GGA-PBEsol run on Yb2MnS4 in Fd-3m (remark: doubtful) finished: density of states within about 0.4 eV of the Fermi level = 2.271 states/eV per atom, spin polarisation near the Fermi level = 72.60 %
LDA run on monoclinic ZrO₂(110) slab, 10.9 Å film (remark: doubtful: it includes the strain energy of another functional's geometry) finished: surface energy = 1.54 J/m2; vs expt.: ZrO2 (monoclinic, P21/c): mean surface energy 3.4 J/m² (surface enthalpy, anhydrous surface, averaged over facets, calorimetry on nanoparticles)
r²SCAN run on MgCu₂GeSe₄ in I-42m finished: volume = 22.6 Å³/atom
TPSS run on GaAl₄P₄As(100) slab in Imm2, 7.8 Å film finished: ionization energy = 5.65 eV
MS-B86bl run on Si₂GeSn in R-3m, B replacing Si (B_Si) (next to 3 Ge and 1 Sn), 1 in 16 finished: density of states within about 0.4 eV of the Fermi level = 0.104 states/eV per atom
GAM run on CaAg₂Ga₂(100) slab in P4/nmm, 6.4 Å film (remark: doubtful) finished: density of states within about 0.2 eV of the Fermi level = 0.500 states/eV per atom
r2SCAN+D3(BJ)-ATM run on Al₅S₈(001) slab in F-43m, 9.8 Å film finished: density of states within about 0.2 eV of the Fermi level = 0.268 states/eV per atom
BEEF-vdW run on Y₂Pt₄InGe₃ in C222 finished: density of states within about 0.4 eV of the Fermi level = 0.538 states/eV per atom